First-principles data

According to DFT-r2SCAN, Al2AsSb (P4/mmm) (at 2 GPa) has a DOS within ~0.2 eV of E_F of 0.484 states/eV per atom. According to PW91, a 2D slab of TaSnS₄ (cell parameters taken from TaSnSe₄) has a DOS within ~0.2 eV of E_F of 0.277 states/eV per atom. According to PBE+D4, fluorite-type LaH₂ (input structure in space group I4/mmm) has a DOS within ~0.2 eV of E_F of 0.286 states/eV per atom, a Fermi velocity averaged over the Fermi surface of 5.574 10⁵ m/s and an energy relative to the fluorite phase of 0.88 meV atom⁻¹. According to DFT (LDA), ScGe₂BiSe₅ (P3m1) ((0001)-plane biaxial strain: +2%, cell clamped out of plane) (remark: doubtful) has a DOS within ~0.2 eV of E_F of 0.181 states/eV per atom. At the DFT-PBE level, TiPtPd₂Si₄ (Pm) (+2.25% shear deformation between [010] and [001]) shows a DOS within ~0.2 eV of E_F of 0.544 states/eV per atom, a strain energy of 1.450 meV atom⁻¹ and a σ_shear of 1.433 GPa. According to DFT (LDA), V₂SSe₂ (P-3m1) (at p = 0.5 GPa) has a DOS within ~0.2 eV of E_F of 0.889 states/eV per atom, a degree of spin polarisation around E_F of 37.72 % and a maximum local spin moment of 1.683 μB. According to DFT-r2SCAN, Pb₂SnTaO₆ (P4/mmm) has a DOS within ~0.2 eV of E_F of 0.288 states/eV per atom. According to DFT (LDA), FePd₃ (Pmmm) has a DOS within ~0.2 eV of E_F of 0.828 states/eV per atom, a Fermi velocity averaged over the Fermi surface of 3.567 10⁵ m/s, a degree of spin polarisation around E_F of -36.07 % and a maximum local spin moment of 2.990 μB. In experiments on FePd3 (Cu3Au type, Pm-3m), the ordered moment is 2.7 μB (for Fe). At the DFT-PBEsol level, Co₃Ti₂Si₄ (P-3m1) (cell parameters taken from Co₃V₂Si₄) shows a DOS within ~0.2 eV of E_F of 0.684 states/eV per atom. According to DFT-r2SCAN, Fe₂CoPt (R3m) has a DOS within ~0.2 eV of E_F of 0.520 states/eV per atom, a Fermi velocity averaged over the Fermi surface of 4.730 10⁵ m/s, a degree of spin polarisation around E_F of -40.80 % and a maximum local spin moment of 3.036 μB. According to SCAN, Fe₃CoB₄ (Imm2) (uniaxially strained by +0.5% along [100]) has a DOS within ~0.2 eV of E_F of 0.379 states/eV per atom, a degree of spin polarisation around E_F of -42.08 %, a maximum local spin moment of 1.996 μB, a strain energy of 0.247 meV atom⁻¹ and a σ (uniaxial, tension positive) of 1.835 GPa. According to DFT-PBEsol, Fe2Co2BC (Pm) (-1.5% uniaxial strain along [100]) has a DOS within ~0.2 eV of E_F of 0.845 states/eV per atom, a degree of spin polarisation around E_F of -55.24 %, a maximum local spin moment of 1.731 μB, a strain energy of 1.014 meV atom⁻¹ and a σ (uniaxial, tension positive) of -2.398 GPa. According to LAK, Ba₂ZrTaO₆ (P4/mmm) has a DOS within ~0.2 eV of E_F of 0.227 states/eV per atom. According to PBE+SOC, AuAlTe2 (R3m) has a DOS within ~0.2 eV of E_F of 0.202 states/eV per atom and a Fermi velocity averaged over the Fermi surface of 3.480 10⁵ m/s. At the DFT (LDA) level, rocksalt CdTe shows a DOS within ~0.2 eV of E_F of 0.442 states/eV per atom, a Fermi velocity averaged over the Fermi surface of 6.130 10⁵ m/s, a polycrystalline shear modulus in the Voigt-Reuss-Hill approximation of 24.52 GPa, a Young's modulus (Voigt–Reuss–Hill average) of 65.07 GPa, a ν_VRH of 0.327 and a speed of sound (longitudinal, polycrystalline) of 3.532 km/s. In the lab, CdTe (F-43m) shows a shear modulus of 14.2 GPa and a Poisson's ratio of 0.4. In the lab, CdTe (zincblende, F-43m) shows a Young's modulus of 37 GPa and a longitudinal speed of sound of 3.35 km/s. According to AM05, MoB2 (P63/mmc) (+4.5% biaxial strain in the (11-20) plane, other dimensions held) has a DOS within ~0.2 eV of E_F of 0.223 states/eV per atom. According to DFT-PBE, NbSiC2 (P-4m2) has a DOS within ~0.2 eV of E_F of 0.653 states/eV per atom, a Fermi velocity averaged over the Fermi surface of 3.452 10⁵ m/s, a polycrystalline shear modulus in the Voigt-Reuss-Hill approximation of 47.07 GPa, a Young's modulus (Voigt–Reuss–Hill average) of 130.3 GPa, a second-order elastic constant C11 of 324.5 GPa and a second-order elastic constant C12 of 82.57 GPa. At the DFT-PBEsol level, MnCoPt₃Pd₃ (P-4m2) (uniaxially strained by -3.6% along [001]) shows a DOS within ~0.2 eV of E_F of 1.340 states/eV per atom, a degree of spin polarisation around E_F of -36.75 % and a maximum local spin moment of 3.952 μB. At the PBE+D3(BJ) level, GeSi₃C₃Sn (Pmm2) shows a DOS within ~0.2 eV of E_F of 0.157 states/eV per atom. According to DFT-PBE, a 2D slab of HgGeSe₃ has a DOS within ~0.2 eV of E_F of 0.498 states/eV per atom. According to DFT-PBEsol, YNiAl (P-62m) has a DOS within ~0.2 eV of E_F of 0.774 states/eV per atom. At the DFT-PBEsol level, InGaSb₂ (Cm) shows a DOS within ~0.2 eV of E_F of 0.417 states/eV per atom. According to PBE+D3(BJ), PbSiAs2 (R3m) has a DOS within ~0.2 eV of E_F of 0.153 states/eV per atom and a Fermi velocity averaged over the Fermi surface of 3.732 10⁵ m/s. At the DFT-r2SCAN level, NbCrN (P4/nmm) (-1.5% (001) biaxial strain) shows a DOS within ~0.2 eV of E_F of 0.334 states/eV per atom, a strain energy of 12.13 meV atom⁻¹ and an average in-plane stress (tensile positive) of -11.98 GPa.